crystal & symmetry & system & theory & remark & result & experiment \\
\hline
cubic ordered Al$_{0.75}$Ga$_{0.25}$As & No. 215 & - & PBE & - & lattice parameter along the a axis 5.737 Å; mass density 3.961 g/cc; average nearest-neighbor distance ⟨d$_{NN}$⟩ 2.482 Å; average distance from Al to its 4 nearest neighbors 2.481 Å & - \\
orthorhombic CaN$_2$SrZn & No. 63 & - & PBEsol & doubtful & static k value 19.9 & - \\
thenardite (sodium sulphate) & No. 70 & - & PBE & - & direction-averaged optical dielectric constant 2.227; long-wavelength index of refraction (isotropic average) 1.492 & refractive index = 1.477 (at 589 nm, 293 K) \\
hexagonal zirconium monogermanide (ZrGe) & No. 194 & (10$\bar{1}$0) face, 13.2 Å thick & PBEsol & - & calculated E$_{gap}$ 0.00 eV & bulk ZrGe (Pnma): band gap = 0 eV (metallic, no gap) \\
barium hexafluorostannate & No. 148 & Bi on the Sn site, on 1 of 4 sublattice sites & PBEsol & - & lattice parameter along the a axis 6.321 Å; length of lattice vector c 15.95 Å; average bond length at the dopant site (6 nearest neighbors) 2.137 Å; relative change in volume per atom 4.826 % & - \\
Cu & - & (110) film, about 10 Å thick, with Ni for the outermost Cu & LDA & - & magnetization M 0.08 μ_B/atom & - \\
monoclinic NbO$_4$W & No. 8 & sheet, number of layers: 2 & PBE+D3(BJ) & - & energy of cleavage 0.50 J/m2 & - \\
monoclinic As$_2$BaNi$_2$ & No. 12 & (001) face, 4.0 Å thick & PBE & - & density of electronic states g(E) within roughly 0.2 eV on either side of the Fermi level 0.588 states/eV per atom & - \\
hexagonal lead(II) bromide (PbBr$_2$) & No. 186 & sheet, number of layers: 3 & LDA & doubtful & CBM depth below vacuum 4.72 eV & - \\
beta-NaFeO2-type magnesium silicon nitride & - & - & PBE & - & cell volume per atom 10.8 Å^3/atom & - \\
trigonal Al$_3$CuPt & No. 164 & Co$_{Al}$ (next to 6 Al, 1 Cu and 4 Pt), 1 out of 18 & optB86b-vdW & - & density of electronic states g(E) within roughly 0.4 eV on either side of the Fermi level 0.291 states/eV per atom; spin polarization near the Fermi level -29.31 %; total magnetic moment per cell 1.809 Bohr magnetons; largest on-site spin moment 1.499 Bohr magnetons & - \\
Al4C2Si & R-3m & (11-20) surface, 3.6 Å film & PBE & - & average nearest-neighbor distance ⟨d$_{NN}$⟩ 2.003 Å; extent of the slab's atomic coordinates along the surface normal 2.402 Å; minimum nearest-neighbour distance 1.913 Å & - \\
orthorhombic ordered In$_{0.6}$Ga$_{0.4}$As & No. 44 & - & r2SCAN & doubtful: the gap is so narrow that the bands may be inverted & electron band mass 0.02 m_0 & In0.6Ga0.4As (alloy, F-43m): electron mass = 0.038 m_e (300 K, n-type, n = 1e18 to 1e19 cm-3, infrared reflectivity) \\
CuSn3O4 & P4mm & Li substituting for Cu, 1 in 4 & LDA & - & energy of substitution -2.59 eV & - \\
tetragonal CuS$_4$Ti$_2$ & No. 141 & - & PBE & - & lattice parameter along the a axis 7.082 Å; length of lattice vector c 10.03 Å & - \\
tetragonal ordered Si$_{2.5}$Ge$_{0.5}$N$_4$ & No. 82 & - & PBEsol & - & G$_{Hill}$ 137.0 GPa; VRH-averaged elastic modulus E 347.5 GPa; formation energy referenced to the I$\bar{4}$3d phases of Ge$_3$N$_4$ and Si$_3$N$_4$ 3.646 meV/atom; Hill-averaged Poisson ratio 0.269; H$_V$ (empirical estimate) 20.68 GPa; polycrystalline longitudinal elastic wave velocity v$_l$ 10.53 km/s & - \\